* HfO2 (Pca21), C on O's site next to Ta on Hf's site, in its lowest form at each charge: DFT-HSE06 (remark: its two charges lie on unlike sites or axes; not checked against measurements) transition level above valence band (-1/-3) 5.36 eV, pressure coefficient of the transition level's height above the valence band (-1/-3) 23 meV/GPa, pressure coefficient of the transition level's depth below the conduction band (-1/-3) -14 meV/GPa
* ordered In<sub>0.125</sub>Al<sub>0.875</sub>N (Cm, monoclinic), substitutional cerium on the aluminum site (Ce<sub>Al</sub>), chemically ordered alloy, 2a site, 4 N neighbors, mean bond length 1.91 Å: DD-RSH-CAM (remark: less sure for a partly filled d or f shell; not checked against measurements) transition level above valence band (+1/0) 2.85 eV, transition level below conduction band (+1/0) 2.37 eV
* Si (elemental silicon), bismuth substitutional neighboring interstitial silicon (Bi<sub>Si</sub>–Si<sub>i</sub>), N↑ − N↓ equivalent to 0 μB at q = +1 and 1 μB at q = 0, higher-lying local minimum at q = +1: DFT-r2SCAN (remark: it has rearranged away from the named sites; this method missed its lab check) transition level above valence band (+1/0) 0.09 eV, transition level below conduction band (+1/0) 0.69 eV
* AlN (aluminium nitride), substitutional gallium on the aluminum site neighboring substitutional sulfur on the nitrogen site (Ga<sub>Al</sub>–S<sub>N</sub>), ground-state structure at each charge state q: DD-r²SCAN (remark: not checked against measurements) transition level above valence band (+1/0) 5.73 eV, pressure coefficient of the transition level's height above the valence band (+1/0) 16 meV/GPa, pressure coefficient of the transition level's depth below the conduction band (+1/0) 28 meV/GPa
* theta-aluminium oxide, substitutional fluorine on the oxygen site neighboring substitutional hafnium on the aluminum site (F<sub>O</sub>–Hf<sub>Al</sub>), ground-state structure at each charge state q: DFT-HSE06 (remark: not checked against measurements) transition level above valence band (-1/-2) 6.07 eV, pressure coefficient of the transition level's height above the valence band (-1/-2) 14 meV/GPa, pressure coefficient of the transition level's depth below the conduction band (-1/-2) 32 meV/GPa
* cubic lanthanum(III) oxide, interstitial palladium (Pd<sub>i</sub>): G0W0 from r²SCAN + r²SCAN relaxation energies (remark: a lower state may be missing; less sure for a partly filled d or f shell; r2SCAN misplaces the host's 4f levels; the host's gap may be too narrow; not converged with the cell's size; not checked against measurements) transition level above valence band (+2/0) 2.13 eV
* oxygen interstitial defect in a-In-Ga-O, In/Ga = 3/1, site whose relaxed q = 0 state is a peroxy group, bonds in Å: first O to Ga 2.07, In 2.25 and In 2.61, second O to In 2.05 and 2.19: HSE06 (relaxed in HSE06) (remark: a learned potential made the glass; not checked against measurements, and a related check on crystals missed; one site in one model; includes a lasting rearrangement of the glass) transition level above valence band (0/-2) 1.74 eV
* ordered In<sub>0.25</sub>Al<sub>0.75</sub>P (P-43m, cubic), substitutional gold on the aluminum site (Au<sub>Al</sub>), alloy with an ordered atomic arrangement: r²SCAN with HSE06 band edges (remark: spin-orbit coupling matters here, and is left out; less sure for a partly filled d or f shell; a charge may not be stable; the host's gap may be too narrow) transition level above valence band (+2/+1) 0.08 eV, transition level below conduction band (+2/+1) 2.33 eV
* ordered Ga<sub>0.125</sub>Al<sub>0.875</sub>N (Cm, monoclinic), substitutional rhenium on the gallium site (Re<sub>Ga</sub>), alloy with an ordered atomic arrangement: DFT-HSE06 (remark: spin-orbit coupling matters here, and is left out; less sure for a partly filled d or f shell; the host's gap may be too narrow) transition level above valence band (0/-1) 4.23 eV, transition level below conduction band (0/-1) 1.00 eV
* OH on S's site in free-standing monolayer SnS (puckered): dielectric-dependent range-separated hybrid r²SCAN (remark: the defect holds the carrier little better than the perfect sheet does; an unsure charge correction; such values missed their lab check) transition level above valence band (-1/-2) 3.12 eV, transition level below conduction band (-1/-2) -0.03 eV, transition level relative to the vacuum level (-1/-2) -2.55 eV
* cubic zinc(II) sulfide, interstitial manganese (Mn<sub>i</sub>): DD-RSH-CAM (remark: a lower state may be missing; less sure for a partly filled d or f shell; this method missed its lab check) transition level above valence band (+2/+1) 3.31 eV, transition level below conduction band (+2/+1) 0.79 eV
* rhombohedral molybdenum(IV) sulfide, substitutional iridium on the molybdenum site (Ir<sub>Mo</sub>): DD-RSH-CAM (remark: spin-orbit coupling matters here, and is left out; less sure for a partly filled d or f shell) transition level above valence band (+1/0) 0.38 eV, transition level below conduction band (+1/0) 0.94 eV, transition level above valence band (0/-1) 0.79 eV, transition level below conduction band (0/-1) 0.53 eV
* 4H-carborundum (P6<sub>3</sub>mc, hexagonal), substitutional boron on the silicon site neighboring substitutional magnesium on the silicon site (B<sub>Si</sub>–Mg<sub>Si</sub>), on two quasi-cubic Si lattice sites, total spin moment 3 μB in the 0 charge state and 2 μB in the -1 charge state, a metastable rather than ground state in the -1 charge state: DFT-HSE06 (remark: the spin is unsure) transition level above valence band (0/-1) 0.69 eV, transition level below conduction band (0/-1) 2.45 eV
* ordered Mg<sub>0.5</sub>Zn<sub>0.5</sub>Se (P-4m2, tetragonal), substitutional cadmium on the zinc site (Cd<sub>Zn</sub>), alloy with an ordered atomic arrangement: DD-RSH-CAM (remark: a charge may not be stable) transition level above valence band (+2/0) 0.07 eV, transition level below conduction band (+2/0) 3.68 eV
* In3AlAs4 (P-43m), interstitial Li, an ordered alloy: HSE06 + a hydrogenic model with r²SCAN's band mass (remark: a lower state may be missing; spin-orbit coupling matters here, and is left out; this method missed its lab check) transition level above valence band (+1/0) 1.04 eV, transition level below conduction band (+1/0) 0.00 eV
* luzonite Ga<sub>0.75</sub>Al<sub>0.25</sub>As, interstitial carbon (C<sub>i</sub>), alloy with an ordered atomic arrangement: DFT-HSE06 (remark: a lower state may be missing; a charge may not be stable; this method missed its lab check) transition level above valence band (-1/-2) 1.64 eV, transition level below conduction band (-1/-2) 0.03 eV
* ordered Ga<sub>0.75</sub>Al<sub>0.25</sub>P (P-43m, cubic), substitutional lanthanum on the gallium site (La<sub>Ga</sub>), alloy with an ordered atomic arrangement: G0W0 from r²SCAN + r²SCAN relaxation energies (remark: not converged with the cell's size; less sure for a partly filled d or f shell; a charge may not be stable; not checked against measurements) transition level above valence band (+1/0) -0.05 eV
* Si replacing one Ge atom in isolated 1L puckered GeSe: r²SCAN+rVV10 (remark: an unsure charge correction; such values missed their lab check) transition level above valence band (+2/+1) -0.61 eV, transition level below conduction band (+2/+1) 2.22 eV, transition level relative to the vacuum level (+2/+1) -5.60 eV, transition level above valence band (0/-2) 1.72 eV, transition level below conduction band (0/-2) -0.11 eV, transition level relative to the vacuum level (0/-2) -3.27 eV
* MgO (magnesium monoxide), substitutional rhenium on the magnesium site (Re<sub>Mg</sub>), N↑ − N↓ equivalent to 1 μB at q = 0 and 0 μB at q = -1: HISS (remark: this method missed its lab check) transition level above valence band (0/-1) 6.32 eV, transition level below conduction band (0/-1) 1.49 eV
* GaAs (gallium monoarsenide), interstitial carbon (C<sub>i</sub>), ground-state structure at each charge state q: DFT-HSE06 (remark: the spin is unsure) transition level above valence band (+1/0) 0.55 eV, pressure coefficient of the transition level's height above the valence band (+1/0) -5 meV/GPa, pressure coefficient of the transition level's depth below the conduction band (+1/0) 122 meV/GPa
* ZnTe (zinc telluride), substitutional iridium on the zinc site (Ir<sub>Zn</sub>): r²SCAN+rVV10 with HSE06 band edges (remark: spin-orbit coupling matters here, and is left out; less sure for a partly filled d or f shell) transition level above valence band (+1/0) 0.45 eV, transition level below conduction band (+1/0) 1.87 eV, transition level above valence band (0/-1) 1.35 eV, transition level below conduction band (0/-1) 0.97 eV
* GaN (gallium mononitride), substitutional iron on the gallium site neighboring a vacancy on the nitrogen sublattice (Fe<sub>Ga</sub>–V<sub>N</sub>), ground-state structure at each charge state q: DFT-HSE06 (remark: its two charges lie on unlike sites or axes; not checked against measurements) transition level above valence band (+1/0) 1.50 eV, pressure coefficient of the transition level's height above the valence band (+1/0) -8 meV/GPa, pressure coefficient of the transition level's depth below the conduction band (+1/0) 46 meV/GPa
* ordered GeSe<sub>0.25</sub>S<sub>0.75</sub> (P-1, triclinic), substitutional sodium on the germanium site (Na<sub>Ge</sub>), alloy with ordered site occupancy, 2i crystallographic site with 3 adjacent sulfur atoms, 2.44 Å away on average: HSE06 + a hydrogenic model with r²SCAN's band mass (remark: not checked against measurements) transition level above valence band (0/-1) 0.04 eV, transition level below conduction band (0/-1) 1.59 eV
* Si<sub>2</sub>CN<sub>4</sub> (silicon carbodiimide nitride) (Aea2, orthorhombic), substitutional tin on the carbon site (Sn<sub>C</sub>): DFT-HSE06 (remark: the carriers may be the host's own; a charge may not be stable; the host's gap may be too narrow) transition level above valence band (+2/0) 0.74 eV, transition level below conduction band (+2/0) 5.04 eV